Computed values

interstitial Cu near the interface of SiO2 on Si(001) (model 2), 2.7 Å into the Si from interface 1, bonded to 1 O + 6 Si at charge +1, bonded to 1 O + 1 Si at charge -1 by hybrid DFT (HSE06) (remark: one site in one model; a metastable level; includes a wider rearrangement of the stack; its depth differs with its charge) → defect level (0/-1) above EV of silicon 0.80 eV, Ec − E(0/-1), Si 0.32 eV, thermodynamic charge-state transition energy (0/-1) measured from the valence band top of amorphous SiO2 4.56 eV, (0/-1) charge transition level below the CBM of amorphous SiO2 2.91 eV
V_O+H near the interface of the HfO2/SiO2/Si(001) stack, 0.1 Å into the amorphous SiO2 from interface 1, the upper (001) face of Si against SiO2 by TASK (remark: one site in one model; a metastable level in HSE06; the same calculation in HSE06 missed its lab check) → defect level (+1/0) above EV of silicon 0.77 eV, defect level (0/-1) above EV of silicon 0.46 eV
silicon vacancy (V_Si) in the vicinity of the Si(001)-Si4O5N2 interface, 0.6 Å into the Si from interface 2, at a site bonded to 2 O + 2 Si by hybrid DFT (HSE06) (remark: one site in one model; one charge is only metastable; includes a wider rearrangement of the stack; its rebonding leaves an atom further out short of a bond; this method missed its lab check) → defect level (+2/0) above EV of silicon -0.29 eV, Ec − E(+2/0), Si 1.42 eV, thermodynamic charge-state transition energy (+2/0) measured from the valence band top of amorphous Si4O5N2 1.92 eV, (+2/0) charge transition level below the CBM of amorphous Si4O5N2 4.09 eV